crystal; symmetry; method; calculated Eg^dir [eV]; QP weight at the VBM; quasiparticle weight at the conduction band minimum
Bi2Sn3Te6; R-3m; GW (G0W0@r²SCAN); 0.57; 0.77; 0.77